Calculated properties

formula, space group, functional, result
Au2PdCa5, Pbam, DFT-r2SCAN, magnitude of CQ(Au) 79.9 MHz; maximum gold nuclear quadrupole resonance (NQR) frequency 40.6 MHz
SrAu2In5, Immm, DFT-r2SCAN, magnitude of CQ(Au) 103 MHz; maximum gold nuclear quadrupole resonance (NQR) frequency 55.8 MHz
IrNi2Sb, P4/mmm, DFT-r2SCAN, magnitude of CQ(Ir) 454 MHz; maximum iridium nuclear quadrupole resonance (NQR) frequency 227 MHz
Sr3ZnIrO6, C2/c, DFT-r2SCAN, magnitude of CQ(Ir) 437 MHz; maximum iridium nuclear quadrupole resonance (NQR) frequency 229 MHz
Sn4AuPd3Ba2, P-4m2, DFT-r2SCAN, magnitude of CQ(Au) 78.3 MHz; maximum gold nuclear quadrupole resonance (NQR) frequency 39.2 MHz
Ir2RuW3, P4/mmm, DFT-r2SCAN, magnitude of CQ(Ir) 61.4 MHz; maximum iridium nuclear quadrupole resonance (NQR) frequency 30.7 MHz
double perovskite IrNd2LiO6, -, DFT-r2SCAN, magnitude of CQ(Ir) 480 MHz; maximum iridium nuclear quadrupole resonance (NQR) frequency 242 MHz
PtHfMg, Pnma, DFT-r2SCAN, magnitude of CQ(Hf) 537 MHz; maximum hafnium nuclear quadrupole resonance (NQR) frequency 115 MHz; electric field gradient (EFG) Vzz at platinum nuclei 15.2 ×10²¹ V/m²; ηQ(Pt) 0.63
AuMg11Ba, C2/m, DFT-r2SCAN, magnitude of CQ(Au) 56.7 MHz; maximum gold nuclear quadrupole resonance (NQR) frequency 28.6 MHz
EuHgPb, P63mc, DFT-r2SCAN, magnitude of CQ(Hg) 77.2 MHz; maximum mercury nuclear quadrupole resonance (NQR) frequency 38.6 MHz
Zn8IrNi2, Cmmm, DFT-r2SCAN, magnitude of CQ(Ir) 321 MHz; maximum iridium nuclear quadrupole resonance (NQR) frequency 179 MHz
Bi2Pd2HfMg, I-42d, DFT-r2SCAN, magnitude of CQ(Hf) 133 MHz; maximum hafnium nuclear quadrupole resonance (NQR) frequency 28.5 MHz
GaZnBa2, R3m, r2SCAN+rVV10, magnitude of CQ(Ga) 5.64 MHz; maximum gallium nuclear quadrupole resonance (NQR) frequency 2.86 MHz
In2MgBa8, C2/m, DFT-r2SCAN, magnitude of CQ(In) 122 MHz; maximum indium nuclear quadrupole resonance (NQR) frequency 19.7 MHz
IrFeY, Imma, DFT-r2SCAN, magnitude of CQ(Ir) 493 MHz; maximum iridium nuclear quadrupole resonance (NQR) frequency 253 MHz
NiAuTe2, R-3m, r2SCAN+rVV10, magnitude of CQ(Au) 511 MHz; maximum gold nuclear quadrupole resonance (NQR) frequency 255 MHz; electric field gradient (EFG) Vzz at tellurium nuclei 2.17 ×10²¹ V/m²
Au2RuMg8, Immm, DFT-r2SCAN, magnitude of CQ(Au) 47.8 MHz; maximum gold nuclear quadrupole resonance (NQR) frequency 26.6 MHz
IrNa6O6, R-3, DFT-r2SCAN, magnitude of CQ(Ir) 0.511 MHz; maximum iridium nuclear quadrupole resonance (NQR) frequency 0.255 MHz
In2Au4Ba, I4/mmm, DFT-r2SCAN, magnitude of CQ(Au) 93.9 MHz; maximum gold nuclear quadrupole resonance (NQR) frequency 53.1 MHz
Ir2MgPa2, P4/mbm, DFT-r2SCAN, magnitude of CQ(Ir) 542 MHz; maximum iridium nuclear quadrupole resonance (NQR) frequency 294 MHz
Sc8MgIr2, C2/m, DFT-r2SCAN, magnitude of CQ(Ir) 616 MHz; maximum iridium nuclear quadrupole resonance (NQR) frequency 308 MHz
Zn2PtIr2MgY3, Amm2, DFT-r2SCAN, magnitude of CQ(Ir) 399 MHz; maximum iridium nuclear quadrupole resonance (NQR) frequency 204 MHz; electric field gradient (EFG) Vzz at platinum nuclei -14.8 ×10²¹ V/m²; ηQ(Pt) 0.62
Li2Nb2OsIrGa2, P-4m2, DFT-r2SCAN, magnitude of CQ(Os) 102 MHz; maximum osmium nuclear quadrupole resonance (NQR) frequency 50.9 MHz; electric field gradient (EFG) Vzz at iridium nuclei -3.61 ×10²¹ V/m²; ηQ(Ir) 0.00; magnitude of CQ(Ir) 71.2 MHz; maximum iridium nuclear quadrupole resonance (NQR) frequency 35.6 MHz
AlAuCu2, Pmmn, DFT-r2SCAN, magnitude of CQ(Au) 167 MHz; maximum gold nuclear quadrupole resonance (NQR) frequency 84.3 MHz